At the DFT (PBE) level, Ni4P in Cmcm shows a magnetization M of 0.00 μB/atom.